Computed values

[DFT (r2SCAN)] LaMg6Zn4 (space group No. 187), (10-10) facet: γ_surf = 0.96 J/m²
[DFT (r2SCAN)] BaLa8CoSi6O26 (space group No. 143), Ni_i center (remark: may include the filling of a band): binding energy E_b of one inserted Ni atom = -2.20 eV
[r2SCAN+rVV10] Ag2CdGeSe4 (space group No. 7): volume per atom = 26.0 Å³ per atom
[r2SCAN+rVV10] wittichenite (BiCu3S3), (001) facet: γ_surf = 0.59 J/m²
[DFT (r2SCAN)] NaGd2CuS4 (space group No. 63), (010) facet: γ_surf = 0.57 J/m²
[DFT (PBEsol)] Hf2Nb2Rh (space group I4/mmm): magnetization M = 0.00 μB per atom
[DFT (r2SCAN)] Gd7YGa8O24 (space group Cm): ΔH_f = -2.95 eV per atom
[r2SCAN+rVV10] ScInS3 (space group No. 36): calculated density = 3.65 g cm⁻³, energy above the convex hull of competing phases = 52 meV atom⁻¹, E_coh = 4.66 eV per atom
[RPBE] RhIn3 (space group No. 136), (100) facet: work function = 3.86 eV
[RPBE] PtIn (space group No. 12) (remark: −0.46 eV on another face): E_ads(S) from RPBE = -0.828 eV
[DFT (r2SCAN)] Tl3DySe3 (space group No. 11): volume per atom = 32.7 Å³ per atom
[r2SCAN+rVV10] Y5Ir2O12 (space group No. 12): ΔH_f = -2.92 eV per atom
[HSE06+D3] wurtzite indium arsenide (space group No. 186): ΔH_f = -0.28 eV per atom [experiment: InAs (F-43m): formation enthalpy = -58.6 kJ/mol (298 K)]
[DFT (r2SCAN)] AuScW2O8 (space group No. 13), (010) facet: γ_surf = 0.28 J/m²
[the study of adsorption in HSE06+D4 (starting from r2SCAN's structures)] La2CSe (space group No. 166), (10-14) facet, slab: large (remark: at this coverage): energy change on hydrogen adsorption using the HSE06 hybrid functional with Grimme's D4 dispersion = -1.18 eV
[DFT (r2SCAN)] HgV4O10 (space group No. 12): bulk modulus = 69 GPa